Simulation summary

| Compound | Symmetry | System | Theory | Remark | Surface energy σ [J m-2] | experimental value |
|---|---|---|---|---|---|---|
| Au$_{4}$CuGa$_{2}$ | #55 | (010) surface plane, 12.0-Å-thick slab | HSEsol | doubtful: it includes the strain energy of another functional's geometry | 1.26 | - |
| VW | #227 | (111) surface plane, 14.1-Å-thick slab | PBEsol | - | 3.40 | - |
| Ta4FeZn | P4/mcc | (101) surface, 7.8 Å film | vdW-DF3-opt1 | doubtful: it includes the strain energy of another functional's geometry | 2.77 | - |
| Hf$_{4}$ZnAlN$_{2}$ | #187 | (11$\bar{2}$0) surface plane, 4.8-Å-thick slab | PBEsol | - | 2.16 | - |
| NbPd2 | Immm | (010) surface, 11.7 Å film | BLYP | doubtful: it includes the strain energy of another functional's geometry | 1.77 | - |
| CoNi$_{2}$Se$_{4}$ | #12 | (010) surface plane, 5.4-Å-thick slab | PBEsol | - | 0.59 | - |
| Ta$_{3}$Mo | #139 | (100) surface plane, 4.6-Å-thick slab | HSE06 | doubtful: it includes the strain energy of another functional's geometry | 2.78 | - |
| NaRhS$_{2}$ | #164 | (11$\bar{2}$0) surface plane, 3.6-Å-thick slab | HSE06 | doubtful: it includes the strain energy of another functional's geometry | 0.96 | - |
| In2GaAlTe4 | I-42m | (100) surface, 4.1 Å film | HSE06 | - | 0.18 | - |
| Fe$_{7}$Co | #139 | (100) surface plane, 4.0-Å-thick slab | PBEsol+SOC | doubtful: it includes the strain energy of another functional's geometry | 2.71 | - |
| HfPdCu | #107 | (100) surface plane, 8.4-Å-thick slab | AM05 | doubtful: it includes the strain energy of another functional's geometry | 2.58 | - |
| PtAu$_{4}$Ag | #36 | (110) surface plane, 8.4-Å-thick slab | EAM (force field) | - | 1.26 | - |
| Na2CuF4 | P21/c | (010) surface, 4.6 Å film | CHGNet 0.3.0 (machine-learned potential) | - | 0.26 | - |
| ZnPbF$_{6}$ | #148 | (10$\bar{1}$0) surface plane, 7.6-Å-thick slab | HSE06 | - | 0.57 | - |
| TiV$_{2}$N | #129 | (100) surface plane, 9.0-Å-thick slab | r2SCAN-L | doubtful: it includes the strain energy of another functional's geometry | 2.75 | - |
| tantalum | #194 | (0001) surface plane, 13.7-Å-thick slab | PET-OMat-S (machine-learned potential) | - | 2.98 | Ta (Im-3m): mean surface energy 2.5 J/m² (at the melting point) |
| Mg$_{3}$TiRh$_{4}$ | #166 | (11$\bar{2}$0) surface plane, 4.3-Å-thick slab | r2SCAN | - | 1.77 | - |
| NaGdSe$_{2}$ | #166 | (11$\bar{2}$0) surface plane, 4.1-Å-thick slab | PBEsol+D3(BJ)+U+SOC | doubtful: it includes the strain energy of another functional's geometry | 0.87 | - |
| CoNi$_{4}$Cu | #123 | (101) surface plane, 9.6-Å-thick slab | r2SCAN | - | 2.35 | - |
| Ag$_{3}$Sn | #194 | (0001) surface plane, 9.5-Å-thick slab | WC | - | 0.85 | - |
| YAlSi | P-62m | (10-10) surface, 18.1 Å film | LDA | doubtful: it includes the strain energy of another functional's geometry | 1.44 | - |
| Ca3PdZn8 | C2/m | (100) surface, 4.4 Å film | r2SCAN | - | 0.89 | - |
| Hf$_{2}$Ru$_{6}$C | #225 | (111) surface plane, 4.6-Å-thick slab | PBEsol | - | 2.82 | - |
| Hf2Si | I4/mcm | (100) surface, 9.8 Å film | PET-OMat-S (machine-learned potential) | - | 2.35 | - |
| BaAuAl$_{2}$Ge | #107 | (100) surface plane, 6.6-Å-thick slab | HSE06 | doubtful: it includes the strain energy of another functional's geometry | 0.88 | - |
| Ti$_{4}$Nb$_{4}$Zn | #139 | (100) surface plane, 14.0-Å-thick slab | r2SCAN | - | 2.17 | - |
| Sc$_{2}$Co$_{3}$Si | #194 | (10$\bar{1}$0) surface plane, 4.3-Å-thick slab | MACE-MPA-0 (machine-learned potential) | - | 1.87 | - |
| AuGeP$_{2}$ | #122 | (110) surface plane, 3.9-Å-thick slab | HSE06 | doubtful: it includes the strain energy of another functional's geometry | 0.59 | - |
| MgIn$_{2}$ | #15 | (001) surface plane, 6.9-Å-thick slab | SevenNet-l3i5 (machine-learned potential) | doubtful | 0.39 | - |
| KLiS | #129 | (100) surface plane, 12.8-Å-thick slab | PET-OMAD-S (machine-learned potential) | - | 0.47 | - |
| CmCl$_{3}$ | #176 | (10$\bar{1}$0) surface plane, 12.7-Å-thick slab | PBEsol+U | doubtful: it includes the strain energy of another functional's geometry | 0.13 | - |
| YPd$_{2}$Ga | #62 | (110) surface plane, 7.6-Å-thick slab | LDA | doubtful: it includes the strain energy of another functional's geometry | 1.48 | - |